Calculated properties

Q: What does PBEsol give for the (100) surface plane of barium monosilicide (BaSi) (space group Cmcm, orthorhombic) (9.9-Å-thick slab)?
A: The density of states within about 0.2 eV of the Fermi energy is 0.731 states/eV per atom.

Q: What does revPBE give for the (110) surface plane of PtInGa (space group F-43m, cubic) (8.7-Å-thick slab)?
A: The density of states within about 0.2 eV of the Fermi energy is 0.387 states/eV per atom.

Task: estimate the WC result for a freestanding sheet of 2H-tantalum disulfide (space group P63/mmc, hexagonal) (number of layers: 1).
Answer: density of states within about 0.2 eV of the Fermi energy 0.744 states/eV per atom

Task: estimate the PBE result for a film, in (110) orientation, of PdAl (thickness ≈ 9 Å, Ca substituted for the outermost Al).
Answer: density of states within about 0.2 eV of the Fermi energy 0.447 states/eV per atom

Task: estimate the WC result for the (010) surface plane of NbMo (space group Cmmm, orthorhombic) (13.8-Å-thick slab).
Answer: density of states within about 0.2 eV of the Fermi energy 0.802 states/eV per atom

Task: estimate the PBEsol result for the (100) surface of NbSiAs (space group P4/nmm) (10.4 Å film).
Answer: density of states within about 0.2 eV of the Fermi energy 0.406 states/eV per atom

Q: What does LDA give for the (001) surface plane of Mg2LaNi (space group Cmcm, orthorhombic) (8.2-Å-thick slab)?
A: The density of states within about 0.2 eV of the Fermi energy is 0.725 states/eV per atom.

Q: What does PBE give for the (001) surface plane of palladium monosilicide (PdSi) (space group P213, cubic) (7.3-Å-thick slab)?
A: The density of states within about 0.2 eV of the Fermi energy is 0.330 states/eV per atom.

Task: estimate the PBE result for a freestanding sheet of PtCdSb3 (space group I4mm, tetragonal) (number of layers: 1).
Answer: density of states within about 0.2 eV of the Fermi energy 0.469 states/eV per atom

Q: What does PBE+rVV10L give for Pt2PBr (space group R3m, rhombohedral)?
A: The density of states within about 0.2 eV of the Fermi energy is 0.226 states/eV per atom and the mean Fermi velocity ⟨vF⟩ is 3.589 10⁵ m/s.

Q: What does PBE give for the (010) surface plane of TiNbSi4 (space group Amm2, orthorhombic) (7.0-Å-thick slab)?
A: The density of states within about 0.2 eV of the Fermi energy is 0.500 states/eV per atom.

Q: What does PBEsol give for the (010) surface plane of FeNiB2 (space group Pmc21, orthorhombic) (3.9-Å-thick slab)?
A: The density of states within about 0.2 eV of the Fermi energy is 0.526 states/eV per atom, the spin polarisation of the electronic states near the Fermi level is -35.62 % and the maximum local spin moment is 1.756 Bohr magnetons.